DFT results

## pristine GaAs (110) facet, O atom (bonded to C; one of 2 alike) of intact adsorbed CoCp(CO)2, coverage 0.74 per nm²
r²SCAN ΔSCF on r²SCAN+rVV10 geometries results
remark: not checked against measurements
initial-state part of the O 1s shift (relative to O bonded to C in gaseous CoCp(CO)2): 1.37 eV

## nitrided SiO2 on the polar faces of 4H-SiC, O atom (bonded to 2 Si at 1.65 Å with an angle of 134°; 1.5 Å from the defect's centre; 0.9 Å into the amorphous SiO2 from the interface at the Si face (0001) of 4H-SiC) at an O vacancy with added H (charge 0; spin moment 1 μB; 1.6 Å into the amorphous SiO2 from the interface at the Si face (0001) of 4H-SiC) in a stack
PBEsol ΔSCF on HSE06 geometries results
remark: atoms' shifts narrowly missed their lab check; one small model of the interface; a lower structure may be missing
initial-state part of the O 1s shift (relative to the same atom without the defect): -0.01 eV
final-state (screening) part of the O 1s shift (relative to the same atom without the defect): -0.07 eV

## a-HfO$_2$ with F coverage of 6.7 nm⁻², O atom (bonded to Mo, and to Hf of the surface; one of 2 alike) of intact adsorbed MoO2Cl2, coverage 0.84 per nm²
r²SCAN ΔSCF on r²SCAN+rVV10 geometries results
remark: its lab check passed, but had no case like this; one small patch, and a learned potential made the glass; the surface is metastable, as it has a lower form; at best metastable, as a reacted form is lower
initial-state part of the O 1s shift (relative to the substrate's own line): 2.80 eV

## low-cristobalite SiO$_2$ (101) facet terminated by single silanols at 4.9/nm², O atom (in C10H28GeO2SbSi2; bonded to C and Ge; accepting an H bond from O; one of 2 alike) of the adsorbed product of the step O-Ge(OEt)3* + Sb(SiMe3)3 → O-Ge(OEt)2(Sb(SiMe3)2)* + SiMe3(OEt) (earlier: Ge(OEt)4 binds at O-H and loses OEt as EtOH), coverage 0.61 per nm²
r²SCAN ΔSCF on r²SCAN+rVV10 geometries results
remark: not checked against measurements; the product may have lower forms
initial-state part of the O 1s shift (relative to O bonded to C and Ge in gaseous Ge(OEt)4): 1.03 eV

## hydroxylated (0001) surface of hexagonal La$_2$O$_3$ with 10.0 OH groups per nm², surface O atom (bonded to H and 2 La, and to Zr of the adsorbate; donating an H bond to O; 0.1 Å below the adsorbate-free surface's top heavy atom) beside the adsorbed product of the step O-H* + O-Zr(C5H5)(NMe2)2* → (O)2Zr(C5H5)(NMe2)* + HNMe2 (earlier: ZrCp(NMe2)3 binds at O-H and loses NMe2 as HNMe2), coverage 0.83 per nm²
r²SCAN ΔSCF on r²SCAN+rVV10 geometries results
remark: its lab check passed, but had no case like this; one of several forms of this termination; the surface is metastable, as it has a lower form; the substrate's O line converged slowly; the product may have lower forms
initial-state part of the O 1s shift (relative to the substrate's own line): 1.37 eV

## HfO$_2$-on-SiO$_2$ dielectric stack on the (001) surface of silicon, O atom (bonded to 2 Si at 1.65 to 1.66 Å with an angle of 145°; 1.7 Å from the defect's centre; 0.1 Å into the Si from the Si/SiO2 interface at the channel's upper face) at a Si dangling bond (backed by two Si and one O) (charge 0; spin moment 1 μB; 0.6 Å into the Si from the Si/SiO2 interface at the channel's upper face) in a stack
PBEsol ΔSCF on HSE06 geometries results
remark: atoms' shifts narrowly missed their lab check; one small model of the interface; includes this model's interface dipole
initial-state part of the O 1s shift (relative to the mean line inside the amorphous SiO2 on the channel's upper face without the defect): 0.08 eV
final-state (screening) part of the O 1s shift (relative to the mean line inside the amorphous SiO2 on the channel's upper face without the defect): -1.19 eV

## HfO$_2$/SiO$_2$ on Si$_{0.75}$Ge$_{0.25}$(001) pseudomorphically strained to Si, O atom (bonded to 2 Si at 1.65 to 1.66 Å with an angle of 144°; 5.8 Å from the defect's centre; 0.1 Å into the Si0.75Ge0.25 from the Si0.75Ge0.25/SiO2 interface at the channel's upper face) at interstitial H (charge 0; spin moment 1 μB; 1.4 Å into the amorphous SiO2 from the Si0.75Ge0.25/SiO2 interface at the channel's upper face) in a stack
PBEsol ΔSCF on HSE06 geometries results
remark: atoms' shifts narrowly missed their lab check; one small model of the interface; the alloy is an ordered stand-in
initial-state part of the O 1s shift (relative to the same atom without the defect): -0.01 eV
final-state (screening) part of the O 1s shift (relative to the same atom without the defect): -0.03 eV

## Ge(110) with an overlayer of GeO$_2$, O atom (bonded to 2 Ge at 1.74 to 1.77 Å with an angle of 132°; 3.3 Å from the defect's centre; 0.6 Å into the amorphous GeO2 from the interface) at a Ge dangling bond (backed by three Ge) (charge 0; spin moment 1 μB; 0.9 Å into the Ge from the interface) in a stack
PBEsol ΔSCF on HSE06 geometries results
remark: atoms' shifts narrowly missed their lab check; one small model of the interface
initial-state part of the O 1s shift (relative to the mean line inside the amorphous GeO2 without the defect): -0.23 eV
final-state (screening) part of the O 1s shift (relative to the mean line inside the amorphous GeO2 without the defect): -0.82 eV